DFT results

hafnium nickel silicide (Hf3Ni4Si4) (space group Immm), (121) slab, spin-restricted | r2SCAN meta-GGA | surface energy 1.99 J/m²
titanium telluride (Ti23Te10) (space group C2/m) | GGA-PBEsol | bulk modulus 87 GPa
Sn4O13N2 (space group P2_1) | HSE06 hybrid DFT | theoretical least direct gap 2.76 eV | theoretical band gap with spin-orbit coupling 2.74 eV
zirconium iridium aluminum carbide (Zr36IrAl17C18) (space group Amm2) | r2SCAN meta-GGA | formation energy -0.74 eV per atom